Simulation summary

LaNaRb2F6 (I4/m, No. 87), (100) face, 6.3 Å film
functional: HSE
EA: 1.3 eV

Tl2CdGeS4 (I-42m), (100) surface, 7.7 Å film
functional: HSE
EA: 4.6 eV

Rb2ReCl6 (Fm-3m), (111) surface, 23.0 Å film
functional: GGA-PBEsol
remark: not the ground state
EA: 4.3 eV

CrCu2Se4, Al dopant on a Cu site in a sheet, 1 in 8
functional: GGA-PBEsol
EA: 4.9 eV

Li2BrI (I-42d, No. 122), (110) face, 4.3 Å film
functional: r²SCAN
EA: 1.7 eV

Y2MgF8 (C2/m, No. 12), (001) face, 12.9 Å film
functional: WC
EA: 0.9 eV

trigonal ZrLi2F6, (10-11) face, 12.6 Å film
functional: HISS
EA: 2.5 eV

In2S3 (Fddd), (010) surface, 8.0 Å film
functional: HSE
remark: doubtful: this method may have relaxed the cell to another structure than the given one
EA: 4.4 eV

Ga2PAs, (110) film, about 10 Å thick
functional: GGA-PBEsol
EA: 4.3 eV

NaH3O2 (Pbca, No. 61), freestanding sheet, 1 layer
functional: r2SCAN+D3(BJ)-ATM
EA: 0.9 eV

α-RuP4 (P21/c), (010) surface, 11.6 Å film
functional: HSEsol
EA: 4.7 eV

MgNaSb (P4/nmm, No. 129), (100) face, 11.5 Å film
functional: r2SCAN+D4
EA: 3.0 eV

Hf2S3Te (C2/m, No. 12), freestanding sheet, 1 layer
functional: r2SCAN+D3(BJ)
EA: 5.0 eV

HgCdS2 (Pmc2_1, No. 26), (010) face, 7.2 Å film
functional: PBEsol+D3(BJ)
EA: 4.8 eV

B2PAs (I-42d, No. 122), (110) face, 8.2 Å film
functional: HISS
EA: 4.6 eV

HgCdMgS3 (Imm2, No. 44), (010) face, 8.2 Å film
functional: r²SCAN
EA: 4.2 eV

ThNI, sheet
functional: HSE
EA: 2.7 eV

Al3InAs3Sb (P3m1, No. 156), (11-20) face, 6.2 Å film
functional: HSE
EA: 4.2 eV

RuCs2O2Cl4 (I4/mmm, No. 139), (100) face, 3.6 Å film
functional: HSE
EA: 4.1 eV

OsCrTlO6 (P312, No. 149), (11-20) face, 10.2 Å film
functional: GGA-PBEsol
EA: 5.6 eV

Na4RbI5 (C2/m, No. 12), (010) face, 6.9 Å film
functional: HSE
EA: 2.0 eV

Ca4FeO5 (I4/m), (100) surface, 14.7 Å film
functional: r²SCAN
EA: 1.0 eV

InGaSeTe (P63mc), sheet, 3 layers
functional: HISS+SOC
remark: doubtful
EA: 4.6 eV

ScYSb2, (001) surface slab, about 8 Å thick ({110} on the underlying cubic axes), with P for the outermost Sb
functional: rMS-RPBEl
EA: 3.2 eV

Ga3InN4 (I-42m, No. 121), (100) face, 9.3 Å film
functional: r²SCAN
EA: 3.9 eV

BiAgSF2 (Cmcm, No. 63), (100) face, 7.6 Å film
functional: GGA-PBEsol
EA: 3.5 eV

HfMo2O8 (P-3m1), sheet, 1 layer
functional: LDA
EA: 5.7 eV

K4CsH5 (C2/m, No. 12), (100) face, 11.7 Å film
functional: WC
EA: 1.0 eV

Mg2Zn3S3Te2 (R3m), (11-20) surface, 4.1 Å film
functional: GGA-PBEsol
EA: 3.0 eV

AlGaSrS4 (P4/nbm, No. 125), (101) face, 9.2 Å film
functional: HSE
EA: 3.1 eV

ZnWO4 (P21/c), (010) surface, 9.3 Å film
functional: GGA-PBEsol
EA: 4.7 eV

TiZrO4 (P2_1, No. 4), (001) face, 10.2 Å film
functional: HSE
EA: 1.2 eV